MnCo2Ge (Fm-3m), +1% biaxial strain in the (111) plane | PBEsol | net magnetization: 1.25 μB per atom; vs observed: unstrained MnCo2Ge (Fm-3m): saturation moment per atom = 1.28 μB
Na₃MoO₄ (I4̄2m) | LAK | net magnetization: 0.12 μB per atom